PBEsol predicts that a sheet of SnCdSe₂ (uniaxial strain εxx = +3%, x ∥ shortest lattice vector) has a calculated band gap of 1.17 eV.

In experiments on BeTe (F-43m), the band gap is 2.8 eV (indirect). GW (G0W0 from PBE) gives wurtzite BeTe [P6₃mc] a calculated band gap of 3.01 eV.

PBE predicts that Co3Bi2S2 [C2/m] has a calculated band gap of 0.00 eV.

PBE predicts that TiGeSi [P2] (at 8 GPa) has a calculated band gap of 0.00 eV.

r²SCAN predicts that Au₃In₄Sn₂ [P3̄m1] ([0001] axis strained uniaxially by +2.25%) has a calculated band gap of 0.00 eV.

In experiments on unstrained La2Ti2O7 (monoclinic perovskite, P21), the band gap is 3.8 eV. r²SCAN predicts that La₂Ti₂O₇ pyrochlore (ε_biax = +2% in the (001) plane) has a calculated band gap of 3.07 eV.

PBE0 predicts that SnGeO4 [I41md] (+3% biaxial strain in the (001) plane, other dimensions held) has a calculated band gap of 3.11 eV.

r²SCAN gives Cd₂SeTe [P4̄m2] a calculated band gap of 0.91 eV.

GFN1-xTB (tight binding) predicts that AlB₇N₈ [Imm2] (remark: doubtful: it relaxed to a cell whose proportions differ from the given one's by over 8%) has a calculated band gap of 0.19 eV.

HSE06@PBE predicts that a sheet of WSSe has a calculated band gap of 2.26 eV.

r²SCAN gives ScLuAl₂O₆ [I4̄2m] a calculated band gap of 3.56 eV.

PBE predicts that RbBa4Sb3O [I4/mcm] has a calculated band gap of 0.95 eV.

LDA gives Sc₃AlN₄ [C2/m] (+2.25% [100]/[010] shear strain) a calculated band gap of 0.20 eV.

PBE predicts that CsRbO [F4̄3m] (-1.5% biaxial strain parallel to (001), zero out-of-plane strain) has a calculated band gap of 1.52 eV.

HSE06 gives α-Bi2SeO5 [Aem2] (-3% biaxial strain in the (100) plane) a calculated band gap of 3.99 eV.

PBEsol predicts that a sheet of GeSe has a calculated band gap of 0.88 eV.